| Compound | Symmetry | Case | Functional | Total energy per atom referenced to zero strain [meV/atom] | Half-trace of the in-plane stress tensor (compression negative) [GPa] |
|---|---|---|---|---|---|
| In5P2As3 | Imm2, orthorhombic | +0.75% biaxial strain in the (010) plane | DFT (r2SCAN) | 1.143 | 0.904 |
| Sn3PbSe2Te2 | I4/mmm, tetragonal | -3% biaxial strain in the (001) plane | MACE-MPA-0 (machine-learned potential) | 20.93 | -3.937 |